First-principles data

1. InGaZnO4 (amorphous, low density, 4.75 g/cm³), O atom (bonded to 3 In and 1 Ga; 2.74 Å from the defect) at an O vacancy holding two H (charge +2; as one H on metal and a hydroxyl; the missing O was bonded to 2 In, 1 Ga and 1 Zn; nearest metals Ga at 1.9 Å, In at 2.2 Å, In at 2.6 Å, Zn at 2.6 Å and Zn at 3.5 Å): DFT (r2SCAN) (remark: such values missed their lab check; a learned potential made the glass) quadrupole coupling C_Q of ¹⁷O 2.62 MHz, field-gradient asymmetry η 0.37